Cr3Pd12Zn (P4/mmm, tetragonal) was studied in DFT-r2SCAN, where its shear modulus equals 55.2 GPa, its elastic modulus equals 149 GPa, its Poisson's ratio ν equals 0.35, its crystallographic density Dx equals 10.6 g cm⁻³, its bulk modulus under hydrostatic loading equals 170 GPa and its elastic anisotropy (universal index) equals 1.3.
Within r²SCAN+rVV10, Mg5TeSe4 (P3m1) is found to have a bulk modulus B of 48 GPa.